First-principles data

r2SCAN meta-GGA gives Sr<sub>2</sub>CuZn<sub>3</sub>Sn<sub>4</sub> (space group P-4m2, #115) a nearest-neighbour bond length d(Zn–Sn) of 2.62 angstrom, a nearest-neighbour bond length d(Cu–Sn) of 2.70 angstrom and a nearest-neighbour bond length d(Sr–Sn) of 3.48 angstrom. r2SCAN+rVV10 gives Be2BrCl3 (space group Cm) a heat of formation of -1.6 eV per atom.